Crystal, Space group, Case, Theory, Remark, Result, lab value
rhombohedral CsLaIn2I6, #146, +1.6% biaxial strain in the (0001) plane, r2SCAN, -, calculated band gap 2.47 eV, -
trigonal LaAu2ZnAl2, #164, -, r2SCAN, -, volume 20.1 Å³/atom, -
cubic Co2SiGe3, #224, -, PBEsol, -, volume 14.0 Å³/atom, -
trigonal Zr3S2Se3Te, #156, -, rVV10, without LO-TO splitting, top optical phonon 295 cm-1, -
YIn2GaN4, P3m1, -, PET-MAD-S 1.6 (machine-learned potential), -, elastic constant C44 32.35 GPa; Poisson's ratio (Hill average) 0.347; longitudinal speed of sound in a polycrystal 5.701 km/s; transverse speed of sound in a polycrystal 2.760 km/s; elastic Debye temperature 372.8 K, -
orthorhombic SrO2 (strontium peroxide), #63, -, HSE06, -, density 3.793 g/cm³; mean distance to the nearest neighbour 1.826 Å; lattice constant a 5.126 Å; lattice constant b 8.330 Å; lattice constant c 4.907 Å; mean distance from the Sr site to its 8 nearest neighbours 2.550 Å, "SrO2 (tetragonal, I4/mmm): density = 4.71 g/cm³ (X-ray density)"
orthorhombic Ca2RhNiZn, #44, at 3 GPa, HISS, -, density of states within about 0.2 eV of the Fermi level 0.292 states/eV per atom, -
monoclinic Nb3SeTe8, #12, +2.25% shear strain between [100] and [010], optB88-vdW, -, density of states within about 0.4 eV of the Fermi level 0.750 states/eV per atom; energy relative to the unstrained cell 0.406 meV/atom; shear stress 0.196 GPa, -
orthorhombic Ba2Sb2O7, #74, -, r2SCAN, -, volume 14.8 Å³/atom, -
cubic Sr2AuAs, #225, -, optB88-vdW, -, volume 27.5 Å³/atom, -
tetragonal YCoP2, #119, -, optB88-vdW, -, density of states within about 0.2 eV of the Fermi level 0.715 states/eV per atom; mean Fermi velocity 3.180 10⁵ m/s, -
hexagonal CrP2 (chromium diphosphide), #194, -, PET-OMat-S (machine-learned potential), -, bulk modulus 127 GPa, -